{"formula": "NaCuTiF6", "sg": "P312", "xc": "HSE06", "remark": "doubtful: the cell and its end members may not have kept one structure", "energy relative to the composition-weighted average of Na2TiF6 and Cu2TiF6 in their P-31m forms [meV/atom]": 2.772}